clean α-Al2O3(0001) slab, F atom (in C2F3O2; bonded to C; one of 2 alike) of reacted CF3COOH (split into C2F3O2 (on Al) and H (on O)), coverage 0.73 × 10¹⁴ cm⁻² by r²SCAN ΔSCF on r²SCAN+rVV10 geometries (remark: its lab check passed, but had no case like this; other products may be lower) -> EB(F 1s) (adsorbate-free surface E_vac = 0, calibrated to one experimental line) 694.01 eV